Calculated properties

According to a mean-field microkinetic model on optB88-vdW//rev-vdW-DF2 (worse than guessing on published processes), thermal ALD of Cu on Cu(111) from [CuCl]3, then O2, then NH3 (doses: 10 Pa for 2 s then 100 Pa for 10 s then 100 Pa for 10 s, with 5 s purges) (remark: this model missed its lab check; growth may be false or begin too cold, as the functionals may put it too far downhill; saturation is unsure, as dense layers rebuild the surface; self-limited growth, with solid Cu3N (which is unstable to its elements at 300 °C, and so stands for an impure film) favoured) has a net Cu atom uptake per ALD cycle at 300 °C of 2.2 atoms/nm².